First-principles data

| formula | case | functional | remark | result |
|---|---|---|---|---|
| free-standing HfO2 slab (parent phase: cubic Fm-3m, orientation: (110), cation layers: 3) | clean slab with symmetry constraints | r2SCAN+rVV10 | not checked against measurements; keeps its phase only while its symmetry is held; the k-mesh can miss a band edge | E_vac − E_CBM(bulk) averaged over both faces 1.32 eV |
| substrate-free Hf0.5Zr0.5O2 film with a thickness of 6 cation layers, cut parallel to the (010) plane of the polar Pca21 crystal | polarized along c, alternating planes of hafnium and zirconium, 1 oxygen per 27 Å² of each face exchanged one-to-one for NH | HSE06 on r2SCAN+rVV10 geometries | not checked against measurements; sensitive to the arrangement of H; the k-mesh can miss a band edge | bulk-referenced EA on the higher-vacuum-level side of the slab 1.92 eV; bulk-referenced electron affinity (lower-vacuum-level side) 1.89 eV |
| vacuum-separated ZrO2 (101) slab containing 5 cation planes and constructed from the tetragonal structure (space group P42/nmc) | each surface loses 2 O per 45 Å² cell and gains 2 F per O lost, hkl referred to a 3.6 × 3.6 × 5.2 Å cell | r2SCAN+rVV10 | not checked against measurements; the k-mesh can miss a band edge | E_vac − E_CBM(bulk) averaged over both faces 4.51 eV |